{"compound": "tetragonal YCuMnGe2", "space_group": "I-4m2", "method": "HSE", "speed of sound (shear waves, polycrystal) [km/s]": 2.820, "elastic Debye temperature θD [K]": 356.1}
{"compound": "triclinic Zn4SeS3F4", "space_group": "P1", "method": "PET-MAD-S 1.6+D3(BJ) (machine-learned potential)", "speed of sound (shear waves, polycrystal) [km/s]": 1.799, "elastic Debye temperature θD [K]": 221.9}
{"compound": "tetragonal Ga4P2AsSb", "space_group": "P-4m2", "method": "GGA-PBEsol", "speed of sound (shear waves, polycrystal) [km/s]": 2.961, "elastic Debye temperature θD [K]": 345.6}
{"compound": "triclinic BaCa8As2P4", "space_group": "P1", "method": "MACE-MPA-0 (machine-learned potential)", "speed of sound (shear waves, polycrystal) [km/s]": 2.739, "elastic Debye temperature θD [K]": 296.6}
{"compound": "CsKScBiSe4", "space_group": "P2/m", "method": "GGA-PBEsol", "speed of sound (shear waves, polycrystal) [km/s]": 2.066, "elastic Debye temperature θD [K]": 222.0}
{"compound": "cubic Hg4TeSe3", "space_group": "P-43m", "method": "PET-OMat-S (machine-learned potential)", "speed of sound (shear waves, polycrystal) [km/s]": 1.399, "elastic Debye temperature θD [K]": 146.8}
{"compound": "Ga2AlPAs2", "space_group": "I-4m2", "method": "GGA-PBEsol", "speed of sound (shear waves, polycrystal) [km/s]": 3.186, "elastic Debye temperature θD [K]": 376.7}
{"compound": "monoclinic Zn3CdSeS2Te", "space_group": "Cm", "method": "PET-OMat-S (machine-learned potential)", "speed of sound (shear waves, polycrystal) [km/s]": 2.142, "elastic Debye temperature θD [K]": 244.8}
{"compound": "monoclinic Ag2TiS3", "space_group": "Cc", "method": "GGA-PBEsol", "speed of sound (shear waves, polycrystal) [km/s]": 1.402, "elastic Debye temperature θD [K]": 169.7}
{"compound": "tetragonal Ag2AlGaS4", "space_group": "I-4", "method": "SevenNet-l3i5 (machine-learned potential)", "speed of sound (shear waves, polycrystal) [km/s]": 2.070, "elastic Debye temperature θD [K]": 248.1}
{"compound": "triclinic KRb3I4Br2Cl2", "space_group": "P1", "method": "r²SCAN", "speed of sound (shear waves, polycrystal) [km/s]": 1.079, "elastic Debye temperature θD [K]": 102.9}
{"compound": "orthorhombic SrInAlTe2Se2", "space_group": "Pnc2", "method": "PET-MAD-S 1.6 (machine-learned potential)", "speed of sound (shear waves, polycrystal) [km/s]": 1.782, "elastic Debye temperature θD [K]": 185.1}